Cd2SnBr6 (No. 12) by HISS+SOC => theoretical VBM–CBM gap 3.47 eV
MoMn2Ga(110) (No. 225), 4.1 Å thick layer by r2SCAN meta-GGA (remark: doubtful) => net spin moment 1.45 Bohr magnetons per atom
Mn4Fe2PtNi3 (No. 99) by PET-OMat-S (machine-learned potential) (remark: without LO-TO splitting) => highest-frequency Γ mode without LO–TO splitting 277 cm⁻¹
LaZr2Ga2(100) (No. 139), 6.4 Å thick layer by r²SCAN+SOC => N(E) within ~0.2 eV of EF 1.136 states/eV per atom
TiPo(10-10) (No. 194), 12.9 Å thick layer by DFT-LDA => N(E) within ~0.2 eV of EF 1.119 states/eV per atom
zinc-blende HgSe (F-43m), Bi substituting for Hg, 1 in 16 by r2SCAN meta-GGA => substitution energy 0.67 eV
AuCu2InSn4 (No. 164), substitutional palladium impurity at the copper site (PdCu), 1 of 8 replaced by HSE12 => N(E) within ~0.4 eV of EF 0.352 states/eV per atom
V3Cr3W2 (R-3m) by r2SCAN meta-GGA (remark: doubtful) => E_mix (ref. V3W5 and V3Cr5, both Im-3m) 48.33 meV atom⁻¹
Hf2ZrTiSe8 (No. 10) by HSE06+D3 => theoretical VBM–CBM gap 0.73 eV
PdCu4Sb (No. 216) by r2SCAN meta-GGA => lattice parameter a 6.916 Å
Na2LiCoH6(11-20) (No. 164), 7.5 Å thick layer by HSE06 hybrid DFT => theoretical VBM–CBM gap 3.72 eV
Rb3PtH5 (No. 127), neutral hydrogen-site vacancy (VH) (6-fold site), 36-atom host supercell, chemical potentials taken from the elemental phases by vdW-DF-cx (remark: doubtful: it includes the strain energy of another functional's geometry) => E_form 1.31 eV
Ti2Ta2C3 (P-1) by HSE06 hybrid DFT => N(E) within ~0.4 eV of EF 0.258 states/eV per atom
CaYSe2F (P4/nmm), (100) surface, 5.9 Å film by DFT (PBEsol) (remark: doubtful: the cell's symmetry or starting geometry may have kept it from a lower structure) => surface formation energy 0.86 J/m^2
Rh3Ga (No. 59) by DFT (PBEsol) => ΔHf -0.29 eV per atom
K2SnBr4 (C2/m) by GW (G0W0@r²SCAN) => theoretical min. direct gap 4.147 eV